When As replacing Al in wurtzite aluminum nitride [P63mc] (charge -1, 1 unpaired electron) is calculated with PBEsol (partly with r2SCAN force constants) + T-matrix (remark: not checked against measurements; the defect's scattering is probably a little low; a charged defect's resonance can depend on the cell's size; leaves out scattering by the defect's spin or reorientation; from a small supercell, whose images affect the defect strongly), the lowest resonant phonon-scattering frequency (sharp or broad, from the scattering phase shifts) is 2.9 THz.